Computed values

formula & case & functional & ¹⁴N Fermi contact hyperfine constant [MHz] & dipolar hyperfine coupling T of ¹⁴N (A∥ = A$_{iso}$ + 2T) [MHz] & e²Qq/h (¹⁴N) [MHz] & asymmetry parameter of the electric-field-gradient (EFG) tensor & ∫(ρ↑ − ρ↓) dV over the atom's Voronoi cell [electrons] & PAW-sphere s spin population of the atom [electrons] \\
\hline
w-aluminium nitride & Be–B defect pair (Be$_{\mathrm{Al}}$–B$_{\mathrm{Al}}$), charge 0, spin 1/2, about C1 symmetry, nucleus: N with 1 B at 1.67 Å and 3 Al at 1.93 to 1.94 Å, 2.5 Å from the atom with the most spin & hybrid DFT (HSE06) & 15.4 & 4.71 & 1.58 & 0.22 & 0.086 & 0.006 \\